When CoAl (Pm-3m) (in tension along [221], other stresses relaxed) is calculated with r²SCAN (remark: run without spin, though a magnetic state lies lower at the highest stress; past the first instability in r2SCAN), the length of the most stretched Co–Al bond at 17.5% tensile strain is 2.852 Å, the length of the most stretched Co–Al bond at 20% tensile strain is 2.914 Å, the length of the most stretched Co–Al bond at 22.5% tensile strain is 2.976 Å, the length of the most stretched Co–Al bond at 25% tensile strain is 3.038 Å, the length of the most stretched Co–Al bond at 27.5% tensile strain is 3.101 Å and the length of the most stretched Co–Al bond at 30% tensile strain is 3.164 Å.